With binary-encounter-Bethe (BEB) theory on Hartree-Fock orbitals with an ωB97M-V threshold, we obtain for gaseous ReBr5 (name: rhenium pentabromide) (remark: not checked against measurements; its ionization threshold is unsure; Hartree-Fock's electronic state may differ from DFT's) a total ionisation cross section σ_ion for 70 eV electrons of 23.6 Å², a total ionisation cross section σ_ion for 100 eV electrons of 22.2 Å², a total ionisation cross section σ_ion for 200 eV electrons of 16.8 Å², a total ionisation cross section σ_ion for 500 eV electrons of 9.54 Å² and a total ionisation cross section σ_ion for 1000 eV electrons of 5.70 Å².

Calculations on Ge_{Si}-V_{C} in 4H-CSi (4H polytype, charge -1, spin 1/2, on the hexagonal site of C and the hexagonal site of Si, about C1 symmetry, nucleus: C with 4 Si at 1.88 to 1.91 Å, 1.91 Å from the atom with the most spin) with DD-PBE0 on HSE06 geometries yield an isotropic ¹³C hyperfine coupling constant of 45.7 MHz, an anisotropic ¹³C HFC A_aniso (A∥ = A_iso + 2A_aniso) of 4.71 MHz and an atomic spin population (Voronoi partitioning) of 0.059 electrons.